Simulation summary

| crystal | space group | method | result |
|---|---|---|---|
| Nb5As6 | P63/mmc | r2SCAN | volume 18.2 Å^3/atom |
| orthorhombic InAl2N3 | Cmc21 | r2SCAN | net magnetization 0.00 Bohr magnetons per atom |